Computed values

Calculations on GeLaO6Ta [#102] with revPBE0 yield a computed band gap of 5.1 eV.